| Crystal | Symmetry | Case | Method | Remark | Result |
|---|---|---|---|---|---|
| Rb4O8ICl3 | Imm2, no. 44 | - | DFT-PBEsol | - | hole mass (harmonic mean over directions) 1.692 m_e; energy of mixing from RbO2Cl and RbO2I in the Cmcm structure 11.29 meV/atom |
| W2S2SeTe | Cm, no. 8 | two-dimensional structure, 1L | DFT (LDA) | - | hole mass (harmonic mean over directions) 0.476 m_e |
| rubidium cobalt nickel sulfide (Rb2Co2NiS4) | Fmmm, no. 69 | - | DFT-HSE06 | doubtful | hole mass (harmonic mean over directions) 2.993 m_e |
| TeSe2 | C2/m | sheet, 2 layers | r2SCAN+D3(BJ) | doubtful | hole mass (harmonic mean over directions) 0.296 m_e |
| Ga8P2As4BiSb | I-42m | - | DFT-r2SCAN | - | hole mass (harmonic mean over directions) 0.081 m_e; energy of mixing from Ga4PAs2Sb and Ga4PAs2Bi in the P-4m2 structure 0.679 meV/atom |
| Cu2Bi2O2SSe | P4mm, no. 99 | - | rVV10 | doubtful | hole mass (harmonic mean over directions) 0.675 m_e |
| TiSiO4 | P-421m | - | DFT-r2SCAN | - | hole mass (harmonic mean over directions) 1.847 m_e |
| lithium copper titanium sulfide (Li2Cu2TiS4) | I-42m, no. 121 | - | r2SCAN+rVV10 | - | hole mass (harmonic mean over directions) 0.909 m_e |
| yttrium scandium telluride (YScTe3) | P21/m, no. 11 | - | DFT-r2SCAN | - | hole mass (harmonic mean over directions) 0.394 m_e |
| Ta2WMoO11 | R3m | - | DFT-HSE06 | doubtful | hole mass (harmonic mean over directions) 2.088 m_e |
| strontium yttrate | Cmcm, no. 63 | - | mBJ | doubtful | hole mass (harmonic mean over directions) 1.843 m_e |
| ditin trioxide | R-3, no. 148 | two-dimensional structure, 2-layer-thick film | r2SCAN+rVV10 | - | hole mass (harmonic mean over directions) 2.622 m_e |
| RbLi2AcBiSb | C2/m, no. 12 | - | DFT-r2SCAN | - | hole mass (harmonic mean over directions) 0.279 m_e; shear modulus (Hill average) 19.47 GPa; Young's modulus (Hill average) 46.08 GPa; energy of mixing from RbLi2AcBi2 and RbLi2AcSb2 in the P-3m1 structure 0.746 meV/atom; Poisson's ratio (Hill average) 0.183; longitudinal speed of sound in a polycrystal 3.019 km/s |
| LaLuO3 | C2/m | - | DFT-PBEsol | - | hole mass (harmonic mean over directions) 2.163 m_e; shear modulus (Hill average) 47.11 GPa; Young's modulus (Hill average) 126.2 GPa; highest zone-centre vibration of the computed cell 563.5 cm⁻¹; Poisson's ratio (Hill average) 0.340; longitudinal speed of sound in a polycrystal 4.823 km/s |
| Ba8Sb3AsH4 | I4mm, no. 107 | - | mBEEF | - | hole mass (harmonic mean over directions) 0.439 m_e |
| SnWMoS6 | Cm | sheet, 1 layer | rVV10 | doubtful: the gap is so narrow that the bands may be inverted | hole mass (harmonic mean over directions) 0.536 m_e |